Compound & Space group & System & Theory & Remark & Defect formation enthalpy ΔH_f [eV] \\
\hline
Pd₄CuAl₃ & P4/mmm, tetragonal & neutral Al vacancy defect (14-fold site), 32-site supercell, all Δμ = 0 relative to the elemental phases & r2SCAN & - & 2.11 \\
Ti₃WGeSi₇ & P2, monoclinic & neutral Ti vacancy defect (next to 10 Si, 2 Ti and 2 W), 36-site supercell, all Δμ = 0 relative to the elemental phases & r²SCAN+SOC & doubtful: it includes the strain energy of another functional's geometry & 3.79 \\